Simulation summary

PBE+D3 predicts that Bi substituting for Te in Sn2SSe2Te (P3m1) (under -1% of biaxial strain in the (0001) plane (on the ordered crystal's own axes), 1 in 4) has a near-Fermi-level density of states (DOS, window half-width ≈ 0.4 eV) of 0.311 states/eV per atom.
GGA-PBEsol predicts that B2 MgTl (Pm-3m, No. 221) has a near-Fermi-level density of states (DOS, window half-width ≈ 0.4 eV) of 0.370 states/eV per atom.
DFT-LDA gives ordered Sn$_{0.25}$Ge$_{0.75}$ (Cm, No. 8) a near-Fermi-level density of states (DOS, window half-width ≈ 0.4 eV) of 0.081 states/eV per atom.
GGA-PBE gives a niobium dopant on a hafnium site in Hf$_{4}$Co$_{7}$Ge$_{6}$ (Im-3m, No. 229) (25% Nb doping) a near-Fermi-level density of states (DOS, window half-width ≈ 0.4 eV) of 0.613 states/eV per atom, a spin polarisation near the Fermi level of 10.00 %, a total magnetic moment per cell of 1.387 μB and a maximum local spin moment of 0.232 μB.